First-principles data

We ran LDA on r2SCAN+rVV10 geometries on (Al_Zr, V_O) defect pair at the 180° domain wall parallel to (010) in the polar orthorhombic Pca2₁ phase of ZrO2 (no sign change of the tetragonal order parameter at the wall, polar sheets in register, charge +1 defect at (x, y, z) = (0, 0, 0) and (0.25, -0.25, -0.25) of the nonpolar parent cell, 3-fold O site, one such defect every 54 Å² of wall) (remark: not checked against measurements; uncorrected for its images' field, which can attract the wall) and found that its absolute energy difference between the two domains is 0.109 eV.

When the V_O–Al_Hf defect associate at the (011) wall between head-to-tail 90° domains in polar Pca2₁ HfO2 (a twin that exchanges b and c, by the operation (a,c,b), charge +1, defect at (0.5, 0, 0.5) and (0.25, -0.25, 0.75) of the non-polar parent's cell, 3-fold O site, one defect per 74 Å² of wall) is calculated with HSE06 on r2SCAN+rVV10 geometries (remark: not checked against measurements; the periodic cell distorts the wall's potential step; uncorrected for its images' field, which can attract the wall), the absolute energy difference between the two domains is 0.926 eV.

When polar orthorhombic Pca2₁ HfO2 with an O vacancy at the 180° domain wall on (010) (with the tetragonal pattern kept and the polar layers in register, at +1% biaxial strain across the polar axis, charge +2, defect at (0.25, 0.75, 0.25) of the non-polar parent's cell, 3-fold O site, one defect per 53 Å² of wall) is calculated with r2SCAN+rVV10 (remark: not checked against measurements; uncorrected for its images' field, which can attract the wall), the absolute energy difference between the two domains is 0.019 eV.

When N in place of O at the 180° domain wall on (010) in polar orthorhombic (Pca21) ZrO2 (with the tetragonal pattern kept and the polar layers in register, charge -1, defect at (0.25, 0.75, 0.25) of the non-polar parent's cell, 3-fold O site, one defect per 54 Å² of wall) is calculated with HSE06 on r2SCAN+rVV10 geometries (remark: not checked against measurements; uncorrected for its images' field, which can attract the wall), the absolute energy difference between the two domains is 0.002 eV.